Task: estimate the HSE06 on r2SCAN geometries result for an O atom (neighbours Ga at 1.83 Å (which has 3 O), In at 2.05 Å (4 O), In at 2.15 Å (6 O); 3.7 Å from the defect) at an O vacancy holding one H (charge 0; as H on metal; the missing O was bonded to 2 In and 1 Ga; nearest metals In at 2.0 Å, In at 2.1 Å, Ga at 2.2 Å, Ga at 3.4 Å and In at 3.5 Å) in amorphous InGaZnO4 (cooled at 270 K/ps) (remark: a learned potential made the glass; the structure isn't a minimum in HSE06; this form is never the stable one in HSE06).
Answer: Ns↑ − Ns↓ in the atom's PAW sphere 0.006 electrons and np↑ − np↓ within the atomic PAW sphere 0.070 electrons

Q: What does r2SCAN give for an O atom (neighbours Ga at 1.92 Å (which has 4 O), Ga at 2.00 Å (4 O), Ga at 2.05 Å (5 O), Zn at 2.20 Å (4 O); 2.88 Å from the defect) at an O vacancy (charge +1; the missing O was bonded to 3 Ga; nearest metals Ga at 1.6 Å, Ga at 2.1 Å, Ga at 2.2 Å, Ga at 3.1 Å and Zn at 3.3 Å) in Ga-Zn-O in the amorphous phase (Ga:Zn at. ratio 2:1) (remark: a learned potential made the glass; this form is never the stable one in HSE06)?
A: The Ns↑ − Ns↓ in the atom's PAW sphere is 0.004 electrons and the np↑ − np↓ within the atomic PAW sphere is 0.047 electrons.

Task: estimate the r2SCAN result for a Ga atom (neighbours O at 1.81, 1.90, 1.91, 1.94 and 2.15 Å; nearest metal Ga at 2.94 Å; 3.14 Å from the defect) at an O vacancy holding one H (charge 0; as H on metal; the missing O was bonded to 2 Ga and 1 Zn; nearest metals Ga at 1.6 Å, Zn at 2.1 Å, Ga at 2.8 Å, Ga at 3.1 Å and Ga at 3.2 Å) in Ga-Zn-O in the amorphous phase (Ga:Zn at. ratio 5:1) (remark: a learned potential made the glass; this form is never the stable one in HSE06).
Answer: Ns↑ − Ns↓ in the atom's PAW sphere 0.004 electrons, np↑ − np↓ within the atomic PAW sphere 0.001 electrons and nd↑ − nd↓ in the atom's PAW sphere 0.000 electrons